DFT results

KLi₅F₆ (No. 12) by PBEsol+D3(BJ) → formation energy -3.02 eV per atom
LuTi2TaO8 (I-4m2) by PBEsol → formation energy -3.07 eV per atom
CaCuRuGe₂ (No. 119) by HSE06 (remark: doubtful: it includes the strain energy of another functional's geometry) → formation energy -0.41 eV per atom
Rh₂CdHg₃ (No. 65) by r2SCAN → formation energy 0.06 eV per atom
Bi2ScInO (P4/mmm) by MACE-MPA-0 (machine-learned potential) → formation energy -0.73 eV per atom
MnCoNiTl (No. 216) by LDA → formation energy 0.30 eV per atom
mercury(II) tungstate (No. 88) by r2SCAN+rVV10 → formation energy -1.69 eV per atom; vs lab value: HgWO4 (C2/c): formation enthalpy -937 kJ/mol, or -1.62 eV/atom (298 K)
Sc₂InAlN₄ (No. 6) by PET-OMAD-S (machine-learned potential) → formation energy -1.23 eV per atom
Cu₂InAlSe₂S₂ (No. 1) by r2SCAN+D3(BJ)-ATM → formation energy -0.74 eV per atom
PdSi (Cmcm) by r2SCAN-L → formation energy -0.24 eV per atom; vs lab value: PdSi (Pnma): formation enthalpy -0.3 eV/atom
Sr₃BaS₄ (No. 123) by PBEsol → formation energy -2.17 eV per atom
YZr₂Al (No. 123) by SevenNet-l3i5 (machine-learned potential) → formation energy -0.20 eV per atom
NbMo₅Pt₂ (No. 115) by r2SCAN → formation energy -0.17 eV per atom
CsKPdO2 (C2/m) by LDA (remark: doubtful: it includes the strain energy of another functional's geometry) → formation energy -1.21 eV per atom
TiPdNiGa (No. 216) by MACE-MPA-0 (machine-learned potential) → formation energy -0.56 eV per atom
ZnCd₄S₂Se₃ (No. 160) by r2SCAN → formation energy -0.77 eV per atom